PBEsol gives the (11-20) surface of Zn2In2O5 in R3m (6.9 Å film) an ionization potential of 5.77 eV.
PBEsol predicts that the (100) face of barium copper cobalt fluoride (BaCuCoF$_{6}$) in C2, No. 5 (thickness t = 8.4 Å) has an ionization potential of 5.66 eV.
r2SCAN+D4 predicts that the (010) surface of CdHg4SSe4 in Imm2 (6.5 Å film) has an ionization potential of 5.45 eV.
LDA gives the (11-20) surface of Cd4HgSe5 in R3m (8.6 Å film) an ionization potential of 5.90 eV.
PBEsol predicts that a Ga$_{5}$NAs$_{4}$(100) slab in Imm2, No. 44 (thickness t = 7.7 Å) has an ionization potential of 5.25 eV.
r2SCAN+rVV10 gives the (010) face of magnesium cadmium zinc telluride (MgCdZnTe$_{3}$) in Imm2, No. 44 (thickness t = 8.9 Å) an ionization potential of 5.68 eV.
vdW-DF predicts that a BaLaNO(11$\bar{2}$0) slab in R3m, No. 160 (thickness t = 9.4 Å) has an ionization potential of 1.67 eV.
HISS gives the (100) surface of B5As3Sb2 in C2 (11.7 Å film) an ionization potential of 5.91 eV.
r2SCAN+rVV10 predicts that a sheet of Sn2InSbSe5 in Cmc21 (2 layers) has an ionization potential of 4.77 eV.
LDA predicts that a SrBiO$_{2}$Br(010) slab in P2$_{1}$/m, No. 11 (thickness t = 4.2 Å) has an ionization potential of 6.34 eV.
r2SCAN predicts that the (100) face of silver mercury aluminum sulfide (AgHg$_{2}$AlS$_{4}$) in I$\bar{4}$2m, No. 121 (thickness t = 14.4 Å) has an ionization potential of 6.52 eV.
HSEsol predicts that the (010) surface of In3Al2P5 in Cm (4.0 Å film) has an ionization potential of 6.16 eV.
In experiments on NaCl (Fm-3m), the ionisation energy is 9 eV. MS2 gives a rock-salt NaCl(001) slab (thickness t = 11.2 Å) an ionization potential of 6.92 eV.
PBEsol predicts that a Ga$_{5}$NP$_{4}$(100) slab in Imm2, No. 44 (thickness t = 5.6 Å) has an ionization potential of 5.34 eV.
vdW-DF2 predicts that an isolated sheet of Bi$_{5}$SbS$_{2}$Te$_{7}$ in Cm, No. 8 (2L) has an ionization potential of 5.55 eV.
HSE06 gives a TiGeO$_{4}$(100) slab in I$\bar{4}$m2, No. 119 (thickness t = 5.6 Å) an ionization potential of 7.85 eV.
PBEsol gives an isolated sheet of copper zirconium sulfide (Cu$_{2}$ZrS$_{3}$) an ionization potential of 5.27 eV.
LDA predicts that the (11$\bar{2}$0) face of potassium magnesium cadmium arsenide (KMg$_{2}$Cd$_{2}$As$_{3}$) in R$\bar{3}$m, No. 166 (thickness t = 11.0 Å) has an ionization potential of 4.48 eV.
HISS+SOC gives the (010) face of indium gallium aluminum antimonide (InGa$_{3}$AlSb$_{5}$) in Cm, No. 8 (thickness t = 8.8 Å) an ionization potential of 5.12 eV.
PBEsol gives a ZnCN$_{2}$(110) slab in I$\bar{4}$2d, No. 122 (thickness t = 9.3 Å) an ionization potential of 6.18 eV.
rVV10 gives an isolated sheet of ThOI$_{2}$ in R3m, No. 160 (4L) (remark: doubtful) an ionization potential of 5.83 eV.
r2SCAN gives a rock-salt SrS(110) slab (thickness t = 6.3 Å) an ionization potential of 3.89 eV.
PBEsol gives the (010) surface of HgGeSe in P21/m (9.9 Å film) an ionization potential of 4.56 eV.
TASK gives the (001) surface of Li3Ba2NbN4 in C2/c (19.1 Å film) an ionization potential of 2.62 eV.
PBEsol predicts that the (010) face of rubidium vanadium chloride (RbVCl$_{6}$) in C2/m, No. 12 (thickness t = 10.3 Å) has an ionization potential of 7.15 eV.
PBEsol gives the (001) face of rubidium telluride (Rb$_{2}$Te$_{5}$) in C2/m, No. 12 (thickness t = 15.3 Å) an ionization potential of 3.36 eV.
LDA predicts that a TlIO$_{4}$(001) slab in I4$_{1}$/a, No. 88 (thickness t = 12.6 Å) has an ionization potential of 7.44 eV.
r2SCAN gives a MgAl$_{2}$GeN$_{4}$(100) slab in I$\bar{4}$2m, No. 121 (thickness t = 6.8 Å) an ionization potential of 6.00 eV.
PBEsol gives the (010) face of lead mercury sulfide (Pb$_{2}$HgS$_{3}$) in C2/m, No. 12 (thickness t = 14.8 Å) an ionization potential of 4.64 eV.
HISS gives an isolated sheet of ZrSn$_{3}$S$_{7}$Se in Pm, No. 6 (2L) an ionization potential of 7.18 eV.
r2SCAN predicts that an isolated sheet of TaMoSe$_{3}$Te has an ionization potential of 5.37 eV.
PBEsol predicts that the (001) face of potassium plutonium chloride (K$_{2}$PuCl$_{6}$) in C2/m, No. 12 (thickness t = 12.0 Å) (remark: doubtful: the cells may differ in a second way, such as a distortion that only some of them made, so their differences needn't come from the stated change) has an ionization potential of 5.68 eV.